Computed values

an extra Zr atom in amorphous TiN, relaxed from the largest voids, mean over sites by r²SCAN (remark: not checked against measurements; a learned potential made the glass; an estimate, as the glass settled further at some sites) => E_sol vs. bulk Zr -1.07 eV
amorphous phase of ZnSnO3, reaction Zn-O + H2 → Zn-H + H-O of one molecule with one Zn-O bond, at one 2.07 Å bond picked for a low transition state, with the attacked Zn bonded to 4 O, and the leaving O to 3 Zn and 1 Sn at angles of 97°, 111° and 125° to the bond by r²SCAN on r²SCAN+rVV10 geometries (remark: not checked against measurements; a learned potential made the glass; other bonds change too; the search is unsure in glasses with a metal; includes a lasting rearrangement of the glass) => pre-reactive complex energy relative to the separated reactants (free molecule and empty glass) 0.55 eV
interstitial Ir atom in normal-density a-SiO2 generated by bond switching, charge +2, mean over cells' lowest sites by r²SCAN (remark: the glass is a bond-switching model) => Q_B(Ir) 1.09 e, total magnetization 1 μ_B
amorphous phase of TeO2, reaction Te-O + NH3 → Te-NH2 + H-O of one molecule with one Te-O bond, lowest found in a search over such bonds by rev-vdW-DF2 on r²SCAN+rVV10 geometries (remark: barely checked against measurements; a learned potential made the glass; probably about 0.2 eV too low, to judge by coupled cluster on molecules) => energy of the transition state with respect to the separated reactants (free molecule and glass) 0.74 eV
monoclinic ZrO2, vacancy–La defect pair (V_O–La_Zr), charge +2, spin 1/2, on the O site with 3 Zr at a mean 2.09 Å, about C1 symmetry by HSE => net spin magnetization summed over all La sites 0.00 electrons, net spin magnetization summed over all O sites 1.04 electrons, net spin magnetization summed over all Zr sites -0.04 electrons
SrTiO3 (perovskite, 8 f.u. cell, 1 Ba in place of Sr, 1 Zr in place of Ti), one quasi-random cell, stress-free, space group R3 by r²SCAN+rVV10 (remark: not checked against measurements) => fraction of O character at the top of the valence band 0.98, Ti contribution to the conduction band minimum 0.91, O contribution to the conduction band minimum 0.06
gas-phase dissociation TeCl(OtBu)⁺ → Te(OtBu) + Cl⁺ by ωB97M-V//ωB97X-D3(BJ) (remark: not checked against measurements) => ΔE_diss(0 K) 7.63 eV
the reaction cyclo[CH2CH2CH2CHCH2CH2CHCH]* → cod* + H* on Pt(111), cod: 1,5-cyclooctadiene by r²SCAN+rVV10//rev-vdW-DF2 (remark: not checked against measurements) => ΔE_r (each adsorbed species calculated separately) -0.11 eV
amorphous gallium-zinc oxide (1:1 Ga:Zn), O atom (bonded to 1 Ga and 2 Zn; 3.41 Å from the defect) at an O vacancy holding two H (charge +2; as one H on metal and a hydroxyl; the missing O was bonded to 2 Ga and 1 Zn; nearest metals Zn at 1.7 Å, Ga at 1.8 Å, Ga at 3.0 Å, Ga at 3.1 Å and Ga at 3.6 Å) by r²SCAN (remark: not checked against measurements; a learned potential made the glass; includes a lasting rearrangement of the glass; without the cell's charged background, about 0.2 eV higher per unit of positive charge; with the core hole its sign may differ) => O 1s BE shift (initial state only) vs. mean O BE of the defect-free film -0.37 eV, O 1s binding energy shift without final-state effects, relative to the same atom in the absence of the defect 0.24 eV
amorphous 5:1:3 indium-gallium-zinc oxide, metal with the most spin at an O vacancy holding one H (charge 0; with one electron trapped on metals) by LAK on r²SCAN geometries (remark: not checked against measurements; a learned potential made the glass; the isotropic part lacks core polarization; such forms are almost never the stable ones; some sites may ionize in a larger cell; some sites aren't minima in HSE06; some sites ionize in HSE06) => a_iso(¹¹⁵In), mean of 4 In sites 3321 MHz, ¹¹⁵In isotropic hyperfine constant A_iso (lowest of the 4 sites at which that atom is In) 1508 MHz, ¹¹⁵In contact hyperfine constant (max over sites where that atom is In, N = 4) 5605 MHz, scatter (1σ) of the isotropic ¹¹⁵In hyperfine coupling over 4 sites where that is In 1707 MHz
amorphous indium-zinc oxide (5:1 In:Zn), In atom (neighbours O at 2.06, 2.09, 2.13, 2.15 and 2.42 Å; nearest metal In at 3.15 Å; 2.48 Å from the defect) at an O vacancy with one H 3.6 Å away (charge 0; as H on metal; the missing O was bonded to 4 In; the metals nearest to the vacant site are In at 2.0 Å, In at 2.2 Å, In at 2.4 Å, In at 2.5 Å and In at 3.5 Å) by HSE06 on r²SCAN geometries (remark: a learned potential made the glass; it may ionize in a larger cell; this form is never the stable one in HSE06) => integrated s spin density within the atom's PAW sphere 0.007 electrons, p-orbital spin population in the atom's PAW sphere -0.001 electrons, d-orbital spin population in the atom's PAW sphere 0.001 electrons
breakdown of CH3C(C)(CH3)NH2 already adsorbed on tungsten (110) into CH3C(C)CH3* and NH2* by r²SCAN+rVV10//rev-vdW-DF2 (remark: not checked against measurements) => ΔE_r (each adsorbed species calculated separately) -0.58 eV
the aqueous cleavage of the Si-Si bond of SiH2-Si on an edge of a ten-atom cage cut from silicon and capped with H, as on a (100) face (a cluster model of silicon) by F⁻ with NH4⁺, 3 further explicit waters, etchant at 1 mol/L, its parts already together, associative path by ωB97M-V/SMD//B3LYP-D4 (remark: this method missed its lab check) => G(product complex) − G(separated reactants) at 25 °C -16.5 kJ mol⁻¹
amorphous 1:2:1 indium-gallium-zinc oxide, O atom (bonded to 1 In, 1 Ga and 1 Zn; 3.22 Å from the defect) at an O vacancy holding one H (charge -1; as H on metal; the missing O was bonded to 1 In and 2 Ga; nearest metals Ga at 1.9 Å, Ga at 1.9 Å, Zn at 3.0 Å, Ga at 3.1 Å and Ga at 3.2 Å) by r²SCAN (remark: not checked against measurements; a learned potential made the glass; it may ionize in a larger cell; metals trap two of the electrons, and in HSE06 such forms are almost never as stable as charge +1; includes a lasting rearrangement of the glass; without the cell's charged background, about 0.2 eV higher per unit of positive charge; with the core hole its sign may differ) => O 1s BE shift (initial state only) vs. mean O BE of the defect-free film -0.20 eV, O 1s binding energy shift without final-state effects, relative to the same atom in the absence of the defect -0.09 eV
AlN in the NaCl (B1) structure containing 8.33% magnesium and 8.33% germanium on the metal sites, stress-free, one quasi-random Al40Mg4Ge4N48 cell by r²SCAN+rVV10 => mean q_B(Al) 2.54 e, mean q_B(Ge) 2.19 e, mean q_B(Mg) 1.72 e, mean q_B(N) -2.44 e
aqueous oxidation of the Si-Si bond of Si(NH2)3-SiH3 (a cluster model of silicon-rich nitride) by HO2⁻, 3 further explicit waters, etchant at 1 mol/L, multistep oxidation by r²SCAN-D4/SMD//B3LYP-D4 (remark: this method missed its lab check) => Δ‡G at 25 °C (greatest increase from the reactants or any preceding local minimum) 35.7 kJ mol⁻¹, log10 of the reaction rate per bond in 1/s from the Eyring equation at 25 °C with 1 M etchant 6.5